| Formula | Case | Functional | Remark | ⁶⁹Ga isotropic hyperfine coupling [MHz] | ⁶⁹Ga anisotropic hyperfine parameter b (A∥ = a + 2b) [MHz] |
|---|---|---|---|---|---|
| gallium mononitride | Ga-site Pd (PdGa), charge +1, spin 1, about C3v symmetry, nucleus: Ga with 4 N at 1.94 to 1.99 Å, 5.14 Å from the atom with the most spin | HSE06 | the isotropic part lacks core polarization | -2.69 | 0.08 |